Calculated properties

Q: What does r2SCAN meta-GGA give for the NiGe/CdZnTe2(001) contact?
A: The interface energy is 1.19 J/m².

Task: estimate the r²SCAN+rVV10 with HSE06 band edges result for orthorhombic SrCO3(001) with a hexagonal BaAg5(0001) overlayer (remark: this method failed a lab check: a barrier's change between two metals on one substrate).
Answer: electron barrier 1.71 eV and hole barrier 4.69 eV

Task: estimate the r²SCAN+rVV10 result for Pbca ZnSb(010) on R-3m RbTbS2(10-14).
Answer: work of separation 0.43 J/m², shortest distance across 2.33 Å and interface dipole 1.26 eV

Task: estimate the r2SCAN meta-GGA result for a film of largely disordered Pt3Lu on a-Al2O3, interfacial oxygen 2 nm⁻² (remark: a learned potential made the glass; this method failed its lab check).
Answer: effective work function 4.775 eV

Task: estimate the r²SCAN+rVV10 result for orthorhombic PbZrO3(001) (distorted by relaxation) on top of fcc Rh(100) (remark: this method missed its lab check).
Answer: electronic permittivity of the film along the normal 5.73

Q: What does r²SCAN+rVV10 give for Ag(111) on Si2N2O(110) (sinoite structure) (remark: this method failed its lab check)?
A: The work of separation is 1.20 J/m², the work of adhesion (at most twice the metal's surface energy) is 1.20 J/m² and the contact angle is 92 degrees.

Q: What does r²SCAN+rVV10 give for orthorhombic W2C(101) on top of tetragonal HfO2(101) (remark: this method failed a lab check: work of separation)?
A: The work of separation is 1.98 J/m².

Q: What does r²SCAN+rVV10 with HSE06 band edges give for P63/mmc MoS2(0001) on I-42m Cu2HgSiTe4(103)?
A: The valence offset (film less substrate) is -0.76 eV and the conduction offset (film less substrate) is -0.01 eV.

Task: estimate the r²SCAN+rVV10 with HSE06 band edges result for rhombohedral CuAlO2(01-12)/cubic AlAs(110).
Answer: valence offset (film less substrate) -0.75 eV and conduction offset (film less substrate) 0.76 eV

Q: What does r2SCAN meta-GGA give for the Pd5B2/Si(100) contact?
A: The interface energy is 0.11 J/m².

Task: estimate the r²SCAN with HSE06 band edges result for a film of Zr3Co on a-ZrO2 (remark: a learned potential made the glass; doubtful).
Answer: hole barrier 4.228 eV

Task: estimate the r²SCAN with HSE06 band edges result for a film of largely disordered Zr3Ni on a-Al2O3, interfacial oxygen 4.5 nm⁻² (remark: a learned potential made the glass; doubtful).
Answer: hole barrier 4.868 eV

Task: estimate the r²SCAN+rVV10 result for cubic BAs(111)B on top of InSe(0001) (P-6m2).
Answer: work of separation 0.24 J/m² and shortest distance across 3.50 Å

Task: estimate the r²SCAN with HSE06's opening result for amorphous SiO2/largely crystalline HfO2 with an oxide layer whose cations are 75% Ca and 25% Sr (remark: a learned potential made the glass).
Answer: computed slab gap 4.729 eV

Task: estimate the r2SCAN meta-GGA result for C_As at the Au(001)/GaAs(001) interface (0.78×10¹⁴ per cm²) (remark: an idealized interface; this method failed its lab check on Si and Ge).
Answer: segregation energy (from the interior of GaAs) -0.41 eV and shift of the electron barrier (doped less clean) 0.05 eV

Q: What does dielectric-dependent PBE0 give for an a-Ba0.8Ge0.2O1.2/GaSb stack (remark: a learned potential made the glass; this method failed its lab check)?
A: The computed insulator gap is 4.671 eV.